Computed values

Ir (space group Fm3̄m), free-standing 0.67 nm thick (111) film, conduction along [12̄1] at 300 K, 3 atomic planes thick by PBEsol + non-self-consistent spin-orbit coupling on rescaled r2SCAN geometries (remark: not checked against measurements) → Sharvin conductance per width GSh/W at a Fermi-level offset of -0.2 eV 16.7 G₀/nm, Sharvin conductance per width GSh/W at a Fermi-level offset of -0.1 eV 17.0 G₀/nm, Sharvin conductance per width GSh/W at a Fermi-level offset of +0.1 eV 15.9 G₀/nm, Sharvin conductance per width GSh/W at a Fermi-level offset of +0.2 eV 14.1 G₀/nm
layered hexagonal (held flat) Al0.67Sc0.33N with Ca on 2.08% of the cation sites and Hf on 2.08% of the cation sites, stress-free, one quasi-random Al30Sc16HfCaN48 cell by r2SCAN+rVV10 → cell volume normalised by the number of cation sites 22.24 Å^3, c/a lattice parameter ratio 1.248
F atom elimination from CF₃CHFCHF₂ upon gas-phase electron capture to leave the CHF₂CHCF₃⁻ anion, parent molecule: 1,1,1,2,3,3-hexafluoropropane by PBE0-D3(BJ)//ωB97X-D3(BJ) (remark: not checked against measurements) → minimum energy thermochemically required for the reaction at 0 K 2.25 eV
monoclinic (P21/c) HfO2 with Gd on 6.25% of the cation sites and Nb on 6.25% of the cation sites, stress-free, one quasi-random Hf28Gd2Nb2O64 cell by HSE06 (remark: not checked against measurements; 4f levels left out) → computed band-gap energy (counting any defect levels) 4.61 eV
amorphous SiO2 with 4.1 OH per nm², reaction [C4H7O2]* + Ru(tmm)(CO)3 → [C4H7O2]Ru(tmm)(CO)2* + CO (Ru(tmm)(CO)3 = tricarbonyl(trimethylenemethane)ruthenium) at a full inhibitor layer of butanoic acid (bound by nPrCOOH + OH* → C4H7O2* + H2O; 3.4 per nm²), 1.45 nm² cell, gas at 10 Pa by transition-state theory on ωB97M-V//r2SCAN+rVV10 (remark: not checked against measurements; an unconfirmed saddle; one patch of a glass that a learned potential made; the slab has a lower form; with estimated vibrations) → lg(r_net / s⁻¹) per site, competing pathways excluded, T = 150 °C -15.2, lg(r_net / s⁻¹) per site, competing pathways excluded, T = 250 °C -12.6, lg(r_net / s⁻¹) per site, competing pathways excluded, T = 350 °C -10.9
N on C's site with added H near the interface of SiO2 on 4H-SiC(11-20), depth 2.4 Å in 4H-SiC, interface 1 by HISS (remark: one site in one model; the passivant doesn't stay bonded at the defect; its depth differs with its charge; not checked against measurements) → hydrogen binding energy referenced to the isolated atom (εF = E_VBM of 4H-SiC, positive if favorable) 2.49 eV
beta-Si₃N₄ (space group P6₃/m), Mg-on-Si substitution, N↑ − N↓ equivalent to 1 μB at q = -1 and 0 μB at q = -2 by HISS (remark: such values missed their lab check) → vertical emission energy for radiative electron capture at charge state -1 3.68 eV, vertical excitation energy from the defect level to the CBM, initial charge state -2 5.69 eV, vertical luminescence energy for valence-band hole capture, initial defect charge -2 0.94 eV, vertical photoionisation energy for hole release from charge state -1 2.95 eV
w-Al₀.₇₅Sc₀.₂₅N:(Si,C) with Si substituting 4.17% of cations and C substituting 4.17% of anions, fully relaxed, single Al₃₄Sc₁₂Si₂C₂N₄₆ SQS by PBEsol (remark: the same calculation in r2SCAN+rVV10 missed its lab check) → electromechanical coupling factor kt² 20.0 %
gas-phase electron-impact dissociative ionization e + GeClBr₂ → GeClBr⁺ + Br + 2e by B2GP-PLYP-D3(BJ)//ωB97X-D3(BJ) (remark: not checked against measurements) → minimum energy thermochemically required for the reaction at 0 K 11.26 eV
Si-I, B–Mn complex (B_{Si}–Mnᵢ), charge +1, spin 5/2, about C3v symmetry, nucleus: Si with 4 Si at 2.35 to 2.36 Å, 4.84 Å from the atom with the most spin, mean of 3 alike by PBEsol on HSE06 geometries → spin density integrated over the atom's Voronoi cell 0.033 electrons
zinc-blende AlAs (space group F-43m), C on Al's site, charge +1, no free-carrier scattering, 1e20 defects/cm³ by r2SCAN + T-matrix and Boltzmann transport (remark: this method missed its lab check on dopants that give free carriers; the defect's scattering is probably a little low) → phonon thermal conductivity at 300 K with mean free paths limited to 20 nm by boundary scattering 6.94 W/(m·K), phonon thermal conductivity at 300 K with mean free paths limited to 100 nm by boundary scattering 15.4 W/(m·K), phonon thermal conductivity at 300 K with mean free paths limited to 1000 nm by boundary scattering 31.8 W/(m·K)
transition state of the gas-phase reaction HfCp2Cl2 + SiH3OH → Hf(OSiH3)CpCl2 + CpH, singlet path; second reactant: a molecular model of a lone silanol, in its smallest model; surface modeled: silica by ωB97X-D3(BJ) → Hf-C distance (breaking bond) 2.57 Å, Hf-C Mayer bond order (breaking bond) 0.74, H-O distance (breaking bond) 1.28 Å, H-O Mayer bond order (breaking bond) 0.32, r(Hf–O) for the bond being formed 2.09 Å, MBO of the forming Hf–O bond 0.63